Simulation summary

compound  space group  case  functional  total energy per atom referenced to zero strain [meV atom⁻¹]  mean in-plane stress σ∥ (positive = tensile) [GPa]
Ti-Nb-W-Al compound Ti2NbW3Al10  #99  ε_biax = -1.5% in the (110) plane  PET-OMAD-S (machine-learned potential)  7.199  -5.168